DFT results

RbNaCdSe2 [P3m1, trigonal] was studied in r²SCAN+rVV10, where its Vzz at the Rb nucleus equals -2.63 ×10²¹ V/m², its asymmetry parameter of the electric field gradient at Rb equals 0.00, its magnitude of e²qQ/h at the Rb site equals 8.48 MHz, its Rb NQR frequency ν_NQR (highest line) equals 4.24 MHz, its Vzz at the Na nucleus equals 1.02 ×10²¹ V/m² and its asymmetry parameter of the electric field gradient at Na equals 0.00.
ZnRuTeO6 [P42nm, tetragonal] was studied in r²SCAN, where its Vzz at the Zn nucleus equals 1.97 ×10²¹ V/m², its asymmetry parameter of the electric field gradient at Zn equals 0.59, its magnitude of e²qQ/h at the Zn site equals 5.82 MHz, its Zn NQR frequency ν_NQR (highest line) equals 1.65 MHz, its Vzz at the Ru nucleus equals 17.1 ×10²¹ V/m² and its asymmetry parameter of the electric field gradient at Ru equals 0.06.
Within r²SCAN+rVV10, Rb4At3Br [Cmmm] is found to have a Vzz at the Br nucleus of 0.98 ×10²¹ V/m², an asymmetry parameter of the electric field gradient at Br of 0.86, a magnitude of e²qQ/h at the Br site of 7.31 MHz and a Br NQR frequency ν_NQR (highest line) of 4.07 MHz.
CuAu3In [Pmmn, orthorhombic] was studied in r²SCAN, where its Vzz at the Cu nucleus equals -2.37 ×10²¹ V/m², its asymmetry parameter of the electric field gradient at Cu equals 0.21, its magnitude of e²qQ/h at the Cu site equals 12.6 MHz, its Cu NQR frequency ν_NQR (highest line) equals 6.34 MHz, its Vzz at the In nucleus equals -11.5 ×10²¹ V/m² and its asymmetry parameter of the electric field gradient at In equals 0.65.
Within r²SCAN, Hf2NbGe2 [P4/mbm, tetragonal] is found to have a Vzz at the Hf nucleus of -9.60 ×10²¹ V/m², an asymmetry parameter of the electric field gradient at Hf of 0.41, a magnitude of e²qQ/h at the Hf site of 782 MHz, a Hf NQR frequency ν_NQR (highest line) of 165 MHz, a Vzz at the Nb nucleus of -0.87 ×10²¹ V/m² and an asymmetry parameter of the electric field gradient at Nb of 0.00.
Mg2SnSiN4 [I-42m] was studied in r²SCAN, where its Vzz at the Si nucleus equals 0.042 ×10²¹ V/m², its asymmetry parameter of the electric field gradient at Si equals 0.00, its Vzz at the N nucleus equals 5.19 ×10²¹ V/m², its asymmetry parameter of the electric field gradient at N equals 0.79, its magnitude of e²qQ/h at the N site equals 2.56 MHz and its N NQR frequency ν_NQR (highest line) equals 2.43 MHz.
Within r²SCAN, NaBi2SbO6 [R3, rhombohedral] is found to have a Vzz at the Na nucleus of 0.85 ×10²¹ V/m², an asymmetry parameter of the electric field gradient at Na of 0.00, a magnitude of e²qQ/h at the Na site of 2.14 MHz, a Na NQR frequency ν_NQR (highest line) of 1.07 MHz, a Vzz at the Sb nucleus of 1.93 ×10²¹ V/m² and an asymmetry parameter of the electric field gradient at Sb of 0.00.
Within r²SCAN, CoNiRhPt [I-4m2] is found to have a Vzz at the Co nucleus of 2.45 ×10²¹ V/m², an asymmetry parameter of the electric field gradient at Co of 0.00, a magnitude of e²qQ/h at the Co site of 24.9 MHz, a Co NQR frequency ν_NQR (highest line) of 5.34 MHz, a Vzz at the Ni nucleus of 0.85 ×10²¹ V/m² and an asymmetry parameter of the electric field gradient at Ni of 0.00.
Within r²SCAN, KLi6SbO6 [R-3m, rhombohedral] is found to have a Vzz at the K nucleus of -2.27 ×10²¹ V/m², an asymmetry parameter of the electric field gradient at K of 0.00, a magnitude of e²qQ/h at the K site of 3.31 MHz, a K NQR frequency ν_NQR (highest line) of 1.66 MHz, a Vzz at the Li nucleus of 0.21 ×10²¹ V/m² and an asymmetry parameter of the electric field gradient at Li of 0.29.
SrOsF6 [P-1, triclinic] was studied in r²SCAN, where its Vzz at the Sr nucleus equals 3.91 ×10²¹ V/m², its asymmetry parameter of the electric field gradient at Sr equals 0.13, its magnitude of e²qQ/h at the Sr site equals 28.8 MHz and its Sr NQR frequency ν_NQR (highest line) equals 4.80 MHz.
Within r²SCAN, cadmium oxide [P63/mmc, hexagonal] is found to have a Vzz at the Cd nucleus of 2.09 ×10²¹ V/m², an asymmetry parameter of the electric field gradient at Cd of 0.00, a Vzz at the O nucleus of -0.58 ×10²¹ V/m², an asymmetry parameter of the electric field gradient at O of 0.00, a magnitude of e²qQ/h at the O site of 0.360 MHz and an O NQR frequency ν_NQR (highest line) of 0.108 MHz.
BaSc2(P2O7)2 [P-1, triclinic] was studied in r²SCAN, where its Vzz at the Ba nucleus equals -11.2 ×10²¹ V/m², its asymmetry parameter of the electric field gradient at Ba equals 0.99, its magnitude of e²qQ/h at the Ba site equals 63.7 MHz, its Ba NQR frequency ν_NQR (highest line) equals 36.6 MHz, its Vzz at the Sc nucleus equals -0.88 ×10²¹ V/m² and its asymmetry parameter of the electric field gradient at Sc equals 0.70.
Ti2RhPt [P4/mmm, tetragonal] was studied in r²SCAN, where its Vzz at the Ti nucleus equals -0.61 ×10²¹ V/m², its asymmetry parameter of the electric field gradient at Ti equals 0.84, its magnitude of e²qQ/h at the Ti site equals 3.64 MHz, its Ti NQR frequency ν_NQR (highest line) equals 0.721 MHz, its Vzz at the Rh nucleus equals 3.13 ×10²¹ V/m² and its asymmetry parameter of the electric field gradient at Rh equals 0.00.
Within r²SCAN+U, CdFe(SO4)2 [C2/m, monoclinic] is found to have a Vzz at the Cd nucleus of 4.87 ×10²¹ V/m², an asymmetry parameter of the electric field gradient at Cd of 0.94, a Vzz at the Fe nucleus of 17.3 ×10²¹ V/m², an asymmetry parameter of the electric field gradient at Fe of 0.40, a Vzz at the S nucleus of -0.72 ×10²¹ V/m² and an asymmetry parameter of the electric field gradient at S of 0.97.
Within r²SCAN, MgAu5As [P4/mmm, tetragonal] is found to have a Vzz at the Mg nucleus of -0.19 ×10²¹ V/m², an asymmetry parameter of the electric field gradient at Mg of 0.00, a magnitude of e²qQ/h at the Mg site of 0.916 MHz, a Mg NQR frequency ν_NQR (highest line) of 0.275 MHz, a Vzz at the As nucleus of 10.5 ×10²¹ V/m² and an asymmetry parameter of the electric field gradient at As of 0.00.
Within r²SCAN, MnFe2Pt [I4/mmm] is found to have a Vzz at the Mn nucleus of 0.66 ×10²¹ V/m², an asymmetry parameter of the electric field gradient at Mn of 0.00, a magnitude of e²qQ/h at the Mn site of 5.25 MHz, a Mn NQR frequency ν_NQR (highest line) of 1.58 MHz, a Vzz at the Fe nucleus of 4.60 ×10²¹ V/m² and an asymmetry parameter of the electric field gradient at Fe of 0.00.
K3GdBr6 [C2, monoclinic] was studied in r²SCAN+rVV10, where its Vzz at the Gd nucleus equals -1.49 ×10²¹ V/m², its asymmetry parameter of the electric field gradient at Gd equals 0.02, its magnitude of e²qQ/h at the Gd site equals 45.7 MHz and its Gd NQR frequency ν_NQR (highest line) equals 22.9 MHz.
Pd6BiTe [P4/mmm, tetragonal] was studied in r²SCAN, where its Vzz at the Bi nucleus equals -4.02 ×10²¹ V/m², its asymmetry parameter of the electric field gradient at Bi equals 0.00, its magnitude of e²qQ/h at the Bi site equals 41.0 MHz and its Bi NQR frequency ν_NQR (highest line) equals 6.83 MHz.
Sb2Se [Cmm2] was studied in r²SCAN+rVV10, where its Vzz at the Se nucleus equals 17.7 ×10²¹ V/m² and its asymmetry parameter of the electric field gradient at Se equals 0.24.
AgRu3O12 [R3c, rhombohedral] was studied in r²SCAN, where its Vzz at the Ag nucleus equals -0.25 ×10²¹ V/m², its asymmetry parameter of the electric field gradient at Ag equals 0.00, its Vzz at the Ru nucleus equals 5.98 ×10²¹ V/m², its asymmetry parameter of the electric field gradient at Ru equals 0.83, its magnitude of e²qQ/h at the Ru site equals 66.5 MHz and its Ru NQR frequency ν_NQR (highest line) equals 18.1 MHz.
Within r²SCAN, Ti2PdIn [P4/mmm, tetragonal] is found to have a Vzz at the Ti nucleus of 1.57 ×10²¹ V/m², an asymmetry parameter of the electric field gradient at Ti of 0.62, a magnitude of e²qQ/h at the Ti site of 9.35 MHz, a Ti NQR frequency ν_NQR (highest line) of 1.92 MHz, a Vzz at the Pd nucleus of -6.11 ×10²¹ V/m² and an asymmetry parameter of the electric field gradient at Pd of 0.00.
FeSO4·2H2O [Pccn, orthorhombic] was studied in r²SCAN+U, where its Vzz at the Fe nucleus equals 21.8 ×10²¹ V/m², its asymmetry parameter of the electric field gradient at Fe equals 0.33, its Vzz at the S nucleus equals 0.34 ×10²¹ V/m², its asymmetry parameter of the electric field gradient at S equals 0.29, its magnitude of e²qQ/h at the S site equals 0.564 MHz and its S NQR frequency ν_NQR (highest line) equals 0.286 MHz.
C6H14ClEuN10O7 [P-1, triclinic] was studied in r²SCAN+rVV10, where its Vzz at the Cl nucleus equals -1.32 ×10²¹ V/m², its asymmetry parameter of the electric field gradient at Cl equals 0.87, its magnitude of e²qQ/h at the Cl site equals 2.62 MHz and its Cl NQR frequency ν_NQR (highest line) equals 1.46 MHz.
Pb2InI5 [I4/mcm, tetragonal] was studied in r²SCAN+rVV10, where its Vzz at the Pb nucleus equals 13.6 ×10²¹ V/m², its asymmetry parameter of the electric field gradient at Pb equals 0.50, its Vzz at the In nucleus equals 0.24 ×10²¹ V/m², its asymmetry parameter of the electric field gradient at In equals 0.00, its magnitude of e²qQ/h at the In site equals 4.40 MHz and its In NQR frequency ν_NQR (highest line) equals 0.733 MHz.
Within r²SCAN+rVV10, C12H9InO6 [Pmc21, orthorhombic] is found to have a Vzz at the In nucleus of -7.83 ×10²¹ V/m², an asymmetry parameter of the electric field gradient at In of 0.14, a magnitude of e²qQ/h at the In site of 146 MHz and an In NQR frequency ν_NQR (highest line) of 24.3 MHz.
Within r²SCAN, RbLiCd3O4 [Cm] is found to have a Vzz at the Rb nucleus of 5.90 ×10²¹ V/m², an asymmetry parameter of the electric field gradient at Rb of 0.14, a magnitude of e²qQ/h at the Rb site of 19.1 MHz, a Rb NQR frequency ν_NQR (highest line) of 9.56 MHz, a Vzz at the Li nucleus of 0.128 ×10²¹ V/m² and an asymmetry parameter of the electric field gradient at Li of 0.94.
Within r²SCAN+rVV10, SrPt3Bi3 [P63/m, hexagonal] is found to have a Vzz at the Sr nucleus of 0.09 ×10²¹ V/m², an asymmetry parameter of the electric field gradient at Sr of 0.00, a magnitude of e²qQ/h at the Sr site of 0.680 MHz, a Sr NQR frequency ν_NQR (highest line) of 0.113 MHz, a Vzz at the Bi nucleus of -20.3 ×10²¹ V/m² and an asymmetry parameter of the electric field gradient at Bi of 0.05.
NaTlMgI4 [P21/m, monoclinic] was studied in r²SCAN+rVV10, where its Vzz at the Mg nucleus equals 0.49 ×10²¹ V/m², its asymmetry parameter of the electric field gradient at Mg equals 0.24, its magnitude of e²qQ/h at the Mg site equals 2.35 MHz and its Mg NQR frequency ν_NQR (highest line) equals 0.696 MHz.
Li3Tl3CdI8 [R-3m, rhombohedral] was studied in r²SCAN+rVV10, where its Vzz at the Li nucleus equals 0.00 ×10²¹ V/m², its Vzz at the Tl nucleus equals -6.39 ×10²¹ V/m², its asymmetry parameter of the electric field gradient at Tl equals 0.08, its Vzz at the Cd nucleus equals 0.72 ×10²¹ V/m² and its asymmetry parameter of the electric field gradient at Cd equals 0.00.
Bi3As [Pmm2, orthorhombic] was studied in r²SCAN+rVV10, where its Vzz at the As nucleus equals 4.29 ×10²¹ V/m², its asymmetry parameter of the electric field gradient at As equals 0.54, its magnitude of e²qQ/h at the As site equals 32.3 MHz and its As NQR frequency ν_NQR (highest line) equals 16.9 MHz.
Within r²SCAN+rVV10, Cs2LaInCl6 [P21/c, monoclinic] is found to have a Vzz at the Cs nucleus of 2.17 ×10²¹ V/m², an asymmetry parameter of the electric field gradient at Cs of 0.95, a magnitude of e²qQ/h at the Cs site of 0.180 MHz, a Cs NQR frequency ν_NQR (highest line) of 0.035 MHz, a Vzz at the La nucleus of 2.10 ×10²¹ V/m² and an asymmetry parameter of the electric field gradient at La of 0.41.
SrMgPd2Al [I-4m2, tetragonal] was studied in r²SCAN, where its Vzz at the Al nucleus equals -0.14 ×10²¹ V/m², its asymmetry parameter of the electric field gradient at Al equals 0.00, its magnitude of e²qQ/h at the Al site equals 0.504 MHz and its Al NQR frequency ν_NQR (highest line) equals 0.151 MHz.